Calculated properties

Task: estimate the ωB97M-V/SMD//B3LYP-D4 with no outer waters result for [Zr(C5HF6O2)(OH)3(H2O)] in water (distorted octahedral, singlet, ligand bound by 2 carbonyl O; ligand, in any protonation state: hexafluoroacetylacetonate).
Answer: lowest Wiberg bond order from Zr to the ligand's carbonyl O 0.35, highest Wiberg bond order from Zr to the ligand's carbonyl O 0.36, smallest Zr–O(hydroxide) Wiberg bond index (WBI) 0.86, maximum zirconium–hydroxide bond order (Wiberg) 0.91 and zirconium–water Wiberg bond order (WBO) 0.28

Task: estimate the HSE06 result for F on O's site next to La on Hf's site in monoclinic HfO2 [P21/c] (in its lowest form at each charge) (remark: its two charges lie on unlike sites or axes; not checked against measurements).
Answer: (0/-2) charge transition level above the VBM at -1.5% hydrostatic volume change 5.602 eV, (0/-2) charge transition level above the VBM at +1.5% hydrostatic volume change 5.601 eV, CTL (0/-2) referenced to the valence band edge, -2% in-plane biaxial strain on (001) 5.575 eV, ε(0/-2) − E_VBM under [100] uniaxial stress at -1% strain 5.588 eV and ε(0/-2) − E_VBM under [100] uniaxial stress at +1% strain 5.590 eV

Task: estimate the rev-vdW-DF2 result for an ordered monolayer of the amine C12H27N (R-NH2 → RNH2*, R = dodecyl) on bare (100) surface of ZrN (remark: not checked against measurements; a small difference, which magnifies errors).
Answer: ΔE_rxn per additional molecule for a coverage change from 3.18 to 3.82 nm⁻² (exothermic if negative) -1.7 eV and ΔE_rxn per additional molecule for a coverage change from 3.82 to 4.77 nm⁻² (exothermic if negative) -1.5 eV

Task: estimate the PBEsol on HSE06+D3(BJ) geometries result for an O dangling bond (backed by two Hf) with F in place of the O (charge 0; 1.4 Å into the amorphous HfO2 from the interface; nearest its centre are F at 0.0 Å, Hf at 2.1 Å and Hf at 2.1 Å) in a stack of amorphous HfO2 film on a monolayer of WSe2 (remark: atoms' shifts narrowly missed their lab check; one small model of the interface).
Answer: defect-induced initial-state O 1s binding-energy shift for one atom 4.0 Å from the defect center (higher-valued of 2 site types at that distance) 0.00 eV

Task: estimate the r2SCAN+rVV10 result for GaMe3 adsorbed on GaN(10-10), with one F on each top Ga and one H on each top N (intact molecule, surface coverage 1.01 nm^-2) (remark: at best metastable, as a reacted form is lower in r2SCAN+rVV10).
Answer: shortest bond from adsorbate Ga to surface F 2.29 Å and largest change in Ga–C bond distance upon adsorption 0.018 Å

Q: What does HSE06 give for V_O + 2 F near the a-La2O3/a-HfO2 interface (at a depth of 0.5 Å in amorphous HfO2 from interface 1) (remark: one site in one model; includes a wider rearrangement of the stack; not checked against measurements)?
A: The E_bind(2 F) referenced to free atoms, positive for binding, q = 0 for both initial and final states is 13.05 eV and the total detachment energy of 2 F to free atoms, Fermi level at the conduction band edge of amorphous La2O3 is 12.30 eV.

Task: estimate the binary-encounter-Bethe (BEB) theory on G0W0 levels//ωB97X-D3(BJ) result for gaseous c-C4F6 (name: hexafluorocyclobutene) (remark: not checked against measurements).
Answer: E(σ_max) for electron-impact ionization 112 eV

Q: What does HSE06 on r2SCAN geometries give for AlSb (F-43m) with C on 6.25% of the Al sites (1.1×10²¹ cm⁻³) (periodic array of neutral dopants, at the undoped r2SCAN+rVV10 lattice, no spin-orbit coupling) (remark: not checked against measurements)?
A: The calculated band gap of the pristine host is 1.738 eV and the calculated doping-induced band gap change between the host-like band edges is -0.006 eV.

Task: estimate the optB88-vdW//rev-vdW-DF2 result for the reaction AlCpCl* → AlCl* + (Cp)* on Al-terminated D023-ZrAl3(110) (remark: the same calculation in rev-vdW-DF2 missed its lab check).
Answer: Ea from the adsorbed reactant 0.34 eV

Q: What does r2SCAN ΔSCF on r2SCAN+rVV10 geometries give for a surface O atom (bonded to H, and to Hf of the adsorbate; donating an H bond to Cl; level with the adsorbate-free surface's top heavy atom) beside reacted HfCl4 (split into Cl3HHfO (with OH from the slab, on O) and Cl (on Ge)) on germanium (100) surface (2×1) whose dimers each carry one hydrogen atom and one OH group, with all the groups on the same side of the row (0.78 nm⁻² coverage) (remark: its lab check passed, but had no case like this; other products may be lower)?
A: The O 1s binding energy (referenced to the vacuum level of the adsorbate-free surface, calibrated to one measured line) is 536.04 eV.

Q: What does LAK on r2SCAN geometries give for a Zn atom (bonded to 4 O; to 5 O without the defect; 3.56 Å from the defect) at an O vacancy holding one H (charge -1; as H on metal; the missing O was bonded to 3 Ga; nearest metals Ga at 1.8 Å, Ga at 1.8 Å, Ga at 1.9 Å, Zn at 3.6 Å and Ga at 3.6 Å) in gallium zinc oxide (amorphous, 5 Ga per 1 Zn) (remark: such values missed their lab check; a learned potential made the glass; metals trap two of the electrons; the sign means little, as η is near 1)?
A: The ⁶⁷Zn C_Q is -22.6 MHz.

Task: estimate the HSE06 result for oxygen vacancy near the a-Hf0.5Zr0.5O2/a-SiO2 interface (1.9 Å into the amorphous SiO2 from interface 1, total charge 0, reaction: Si-Si + H2 → Si-H + H-Si) (remark: one path at one site in one model; may include a change elsewhere in the stack; not checked against measurements).
Answer: energy of the initial state with respect to the neutral site plus free H2 0.12 eV, ETS relative to neutral site + H2(g) 2.88 eV and final-state energy relative to the isolated neutral site and gas-phase H2 0.69 eV

Task: estimate the vdW-DF2 result for SiHMe3 adsorbed on bare θ-TaN(0001), ending in Ta (coverage 1.12 per nm², reacted: split into SiC3H9 (on Ta) and H (on Ta), 1 Si-H bond opened) (remark: the same calculation in r2SCAN+rVV10 missed its lab check; the surface is metastable, as it has a lower form; other products may be lower).
Answer: reactive adsorption energy from the gas (negative if exothermic) -1.71 eV

Task: estimate the HSE06 on r2SCAN geometries result for AlAs (F-43m) with O on 3.12% of the As sites (6.8×10²⁰ cm⁻³) (periodic array of neutral dopants, at the undoped r2SCAN lattice, site symmetry 3m, no spin-orbit coupling) (remark: not checked against measurements).
Answer: conduction electron group velocity as a fraction of the undoped band's at the filling level for one electron per dopant atom, corrected for folding by the dopant superlattice 0.87, Bloch spectral weight of the unfolded CB where EF would lie if each dopant donated one electron 72 %, projection of the conduction band onto O atoms at the Fermi energy for one electron per dopant atom 1.5 % and projection of the pristine host conduction band onto the atom the dopant replaces, at the Fermi energy assuming one electron per dopant 1.3 %

Task: estimate the PBEsol on rescaled r2SCAN geometries result for a freestanding NW (wire axis ∥ [110], D = 1.04 nm) of TaC [Fm-3m] (wire stoichiometry Ta12C12, 24 atoms in the 1D unit cell) (remark: not checked against measurements).
Answer: per-atom excess energy E_exc vs. bulk (0 K) 0.950 eV per atom and effective surface energy γ_eff at 0 K (excess energy per nominal area) 3.59 J/m2

Q: What does PBEsol on HSE06 geometries give for La on Al's site next to Zr on Al's site in alpha-Al2O3 [R-3c] (charge 0, spin 1/2, about C3 symmetry, nucleus: O with 3 Al at 1.81 to 1.94 Å and 1 La at 2.15 Å, 4.06 Å from the atom with the most spin, mean of 3 alike)?
A: The ¹⁷O isotropic hyperfine coupling constant is -2.37 MHz, the A_dip(¹⁷O) (A∥ = A_iso + 2A_dip) is -0.62 MHz, the nuclear quadrupole coupling constant of ¹⁷O is 3.72 MHz and the Voronoi atomic spin population ρ is 0.004 electrons.